full-Heusler Ni2ScSn was studied in PET-OMAD-S (machine-learned potential), where its bulk modulus equals 133 GPa.